r2SCAN+rVV10 predicts that In2Te in P-3m1 has a crystal density of 6.56 g/cm^3, an energy relative to the most stable decomposition products of 24 meV atom⁻¹, an energy of cohesion of 2.87 eV atom⁻¹ and a N(E_F) of 0.32 per eV per atom. As measured, In2Te (phase not stated) has a density of 6.47 g/cm³.
r2SCAN meta-GGA predicts that CrB-type AlHf(010) surface has a WF of 4.7 eV.
r2SCAN meta-GGA predicts that Al2Zr3O(111) surface in P4132, cubic has a surface energy γ of 1.9 J/m².
r2SCAN+rVV10 predicts that CaMgBi in P4/nmm has an E_f of -0.6 eV atom⁻¹.
r2SCAN meta-GGA predicts that Ni4HfP2(111) surface in P42/mnm, tetragonal (no spin) has a surface energy γ of 2.1 J/m².
r2SCAN meta-GGA gives Tb2EuS4 in I-42d, tetragonal an atomic volume of 22 Å³/atom.
r2SCAN meta-GGA predicts that Ni5Co3 in Cmmm, orthorhombic has an E_f of 0.0 eV atom⁻¹.
the Boltzmann equation for a metal (r2SCAN, scaled by Ziman's formula, with PBEsol's spin-orbit correction) predicts that Hg2Yb in P6/mmm, hexagonal has a phonon-limited resistivity at 77 K from the Ziman formula (r2SCAN, including any spin-orbit correction) of 6.15 micro-ohm cm.
r2SCAN meta-GGA predicts that Zr8O2N3 in C2/m, monoclinic has a modulus of elasticity in shear of 109 GPa and an elastic modulus of 274 GPa.
r2SCAN, harmonic predicts that Bi2Pt3S2 in I213, cubic has a lowest Γ-point optical phonon frequency (r2SCAN, negative if imaginary) of 26 1/cm, a largest vibrational wavenumber at the Brillouin-zone centre (r2SCAN, LO shift omitted) of 352 1/cm, a lowest cell-doubling phonon frequency (r2SCAN, negative if imaginary) of -6 1/cm and an upper limit of the r2SCAN phonon spectrum of 352 1/cm.
r2SCAN+rVV10 gives the (211) surface of Zn2PtO4 in Imma a surface energy γ of 1.6 J/m².
r2SCAN meta-GGA gives CdHg2S3(010) surface in Cc, monoclinic (remark: perhaps lowered by a distortion) a surface energy γ of 0.3 J/m².